Calculated properties

We ran r²SCAN+rVV10 on the (100) surface of CuSe2 (Pnnm) (10.0 Å film) (remark: doubtful: it includes the strain energy of another functional's geometry) and found that its surface energy γ is 0.65 J/m^2.

We ran DFT (PBEsol) on an As_S center in Cd3SeS2 (Imm2) (1 of 10 replaced) (remark: doubtful: it relaxed to a cell whose proportions differ from the given one's by over 8%) and found that its substitution energy E_sub is 2.29 eV.